Calculated properties

[LDA on r²SCAN+rVV10 geometries] short-circuited NbN(110)/Hf0.5Zr0.5O2(001)/NbN(110) capacitor with a ferroelectric Pca2_1 film, NaCl-type NbN strained onto a cation-ordered film of 8 cation planes, sharp-interface monodomain model, polarization relative to the cubic CaF₂-type structure (remark: the same calculation in r2SCAN+rVV10 missed its lab check; includes any change in the interface's bonding): change in electron Schottky barrier height on polarization reversal (P away from minus toward the electrode) = 1.44 eV
[TASK on r²SCAN+rVV10 geometries] Ir(111)/Pca2_1-Hf0.5Zr0.5O2(111)/Ir(111) junction in short circuit, 6 cation planes thick, ordered alloy, fcc Ir strained to fit the film, abrupt single-domain model, polarization counted from cubic fluorite, with 1/2 F added for each outermost cation at its top interface, at the bottom electrode (remark: the same calculation in r2SCAN+rVV10 missed its lab check; includes any change in the interface's bonding): change in electron Schottky barrier height on polarization reversal (P away from minus toward the electrode) = -0.10 eV
[r²SCAN+rVV10] shorted FeCAP made of (111)-oriented Pca21 Hf0.5Zr0.5O2 and Ru(0001) electrodes, 6 cation planes thick, ordered alloy, hcp Ru strained to fit the film, abrupt single-domain model, polarization counted from cubic fluorite, with Hf in place of all the outermost cations at its top interface, at the top electrode (remark: this method missed its lab check; includes any change in the interface's bonding): change in electron Schottky barrier height on polarization reversal (P away from minus toward the electrode) = -0.17 eV, effective screening length = -0.021 angstrom
[LDA on r²SCAN+rVV10 geometries] wurtzite Al0.67Sc0.33N(0001) film sandwiched between two Pt(111) electrodes under short-circuit boundary conditions, 8 cation planes thick, ordered alloy with zigzag chains of the rarer cation, fcc Pt strained to fit the film, single domain, with 1/3 O added for each outermost cation at its top interface, at the bottom electrode (remark: the same calculation in r2SCAN+rVV10 missed its lab check; an interface reacted; includes any change in the interface's bonding): change in electron Schottky barrier height on polarization reversal (P away from minus toward the electrode) = -0.53 eV
[PBEsol with a finer k-mesh on r²SCAN+rVV10 geometries] shorted capacitor of tetragonal (P4mm) PbZr0.5Ti0.5O3 (001) between Ru(0001) electrodes, 11 cation planes thick, ending in (Zr,Ti)O2, ordered alloy, hcp Ru strained to fit the film, abrupt single-domain model (remark: the same calculation in r2SCAN+rVV10 missed its lab check; includes any change in the interface's bonding): change in electron Schottky barrier height on polarization reversal (P away from minus toward the electrode) = 0.25 eV
[PBEsol on r²SCAN+rVV10 geometries] shorted metal-ferroelectric-metal structure of Pca2_1 Hf0.5Zr0.5O2(001) with Ti-terminated TiN(111) as top and bottom electrodes, 8 cation planes thick, ordered alloy, rock-salt TiN strained to fit the film, abrupt single-domain model, polarization counted from cubic fluorite, with Ta in place of all the outermost cations and 1/2 O added for each outermost cation at its top interface, at the bottom electrode (remark: the same calculation in r2SCAN+rVV10 missed its lab check; includes any change in the interface's bonding): change in electron Schottky barrier height on polarization reversal (P away from minus toward the electrode) = 0.47 eV
[r²SCAN+rVV10] a shorted capacitor of polar (Pca21) HfO2 (001) between Ru(0001) electrodes, 8 cation planes thick, hcp Ru strained to fit the film, abrupt single-domain model, polarization counted from cubic fluorite (remark: this method missed its lab check; the electrode is strained by up to 6.4%; includes any change in the interface's bonding): change in electron Schottky barrier height on polarization reversal (P away from minus toward the electrode) = -0.50 eV, effective screening length = -0.037 angstrom
[r²SCAN+rVV10] a shorted capacitor of polar (Pca21) Hf0.5Zr0.5O2 (001) on Ti-ended TiN(111) and under Nb-ended NbN(111), 8 cation planes thick, ordered alloy, rock-salt TiN and rock-salt NbN strained to fit the film, abrupt single-domain model, polarization counted from cubic fluorite, at the top electrode (remark: this method missed its lab check; an electrode reconstructed; electrons in the film probably pin an interface's barrier; includes any change in the interface's bonding): change in electron Schottky barrier height on polarization reversal (P away from minus toward the electrode) = 0.68 eV